| crystal | system | functional | remark | result |
|---|---|---|---|---|
| shorted MIM capacitor with a wurtzite Al0.67Sc0.33N(0001) dielectric and Pt(111) electrodes | 8 cation planes thick, ordered alloy with zigzag chains of the rarer cation, fcc Pt strained to fit the film, abrupt single-domain model, with 1/3 N removed for each outermost cation at its top interface | LDA on r2SCAN+rVV10 geometries | not checked against measurements; a band edge may be pinned at the Fermi level | Δ[(φ_n,top + φ_n,bottom)/2] between polarization states (up − down) -0.88 eV |
| W/o-Hf0.5Zr0.5O2/W stack in short circuit ((001)-oriented Pca2_1 film, (110)-oriented metal) | 8 cation planes thick, ordered alloy, bcc W strained to fit the film, abrupt single-domain model, polarization counted from cubic fluorite, with 1 O removed for each outermost cation at its top interface | RPBE on r2SCAN+rVV10 geometries | not checked against measurements | Δ[(φ_n,top + φ_n,bottom)/2] between polarization states (up − down) -0.72 eV; areal energy difference ΔE/A (polarised up minus polarised down) 0.50 J/m2 |
| shorted SrRuO3(001)/BaTiO3(001)/SrRuO3(001) MFM stack (tetragonal P4mm ferroelectric, SrO electrode termination) | 17 cation planes thick, ending in TiO2, cubic perovskite SrRuO3 strained to fit the film, abrupt single-domain model, with Hf in place of all the outermost cations at its top interface | RPBE on r2SCAN+rVV10 geometries | not checked against measurements; a band edge may be pinned at the Fermi level | Δ[(φ_n,top + φ_n,bottom)/2] between polarization states (up − down) 0.06 eV |
| ferroelectric Pca2_1 Hf0.5Zr0.5O2(001) film sandwiched between Ti-terminated TiN(111) electrodes under short-circuit conditions | 8 cation planes thick, ordered alloy, rock-salt TiN strained to fit the film, abrupt single-domain model, polarization counted from cubic fluorite, with 1/2 O removed for each outermost cation at its top interface | TASK on r2SCAN+rVV10 geometries | not checked against measurements | Δ[(φ_n,top + φ_n,bottom)/2] between polarization states (up − down) -0.02 eV |
| Ru/o-Hf0.5Zr0.5O2/Ru stack in short circuit ((111)-oriented Pca2_1 film, (0001)-oriented metal) | 6 cation planes thick, ordered alloy, hcp Ru strained to fit the film, abrupt single-domain model, polarization counted from cubic fluorite, with Si in place of all the outermost cations at its top interface | LDA on r2SCAN+rVV10 geometries | not checked against measurements | Δ[(φ_n,top + φ_n,bottom)/2] between polarization states (up − down) 0.24 eV; areal energy difference ΔE/A (polarised up minus polarised down) -0.09 J/m2 |
| shorted SrRuO3(001)/PbTiO3(001)/SrRuO3(001) MFM stack (tetragonal P4mm ferroelectric, RuO2 electrode termination) | 17 cation planes thick, ending in PbO, cubic perovskite SrRuO3 strained to fit the film, abrupt single-domain model, with Ba in place of all the outermost cations at its top interface | RPBE on r2SCAN+rVV10 geometries | not checked against measurements; carriers spilled into the film in r2SCAN+rVV10, so barriers and fields reflect a pinned band edge, not the interface; sensitive to spin; a band edge is near the Fermi level in r2SCAN+rVV10, so carriers may spill into the film | Δ[(φ_n,top + φ_n,bottom)/2] between polarization states (up − down) -0.33 eV |
| Mo/o-Hf0.5Zr0.5O2/Mo stack in short circuit ((001)-oriented Pca2_1 film, (110)-oriented metal) | 8 cation planes thick, ordered alloy, bcc Mo strained to fit the film, abrupt single-domain model, polarization counted from cubic fluorite, with 1 O removed for each outermost cation at its top interface | RPBE on r2SCAN+rVV10 geometries | not checked against measurements | Δ[(φ_n,top + φ_n,bottom)/2] between polarization states (up − down) -0.48 eV; areal energy difference ΔE/A (polarised up minus polarised down) 0.33 J/m2 |
| shorted MIM capacitor with a wurtzite Al0.67Sc0.33N(0001) dielectric and Al(111) electrodes | 8 cation planes thick, ordered alloy with zigzag chains of the rarer cation, fcc Al strained to fit the film, abrupt single-domain model, with 1/3 N removed and 1/3 O added for each outermost cation at its top interface | PBEsol on r2SCAN+rVV10 geometries | not checked against measurements; an electrode reconstructed; a band edge may be pinned at the Fermi level | Δ[(φ_n,top + φ_n,bottom)/2] between polarization states (up − down) -0.27 eV |
| a shorted capacitor of tetragonal (P4mm) PbTiO3 (001) between Pt(001) electrodes | 17 cation planes thick, ending in PbO, fcc Pt strained to fit the film, abrupt single-domain model, with Sr in place of all the outermost cations at its top interface | TASK on r2SCAN+rVV10 geometries | not checked against measurements; carriers spilled into the film in r2SCAN+rVV10, so barriers and fields reflect a pinned band edge, not the interface | Δ[(φ_n,top + φ_n,bottom)/2] between polarization states (up − down) -0.96 eV |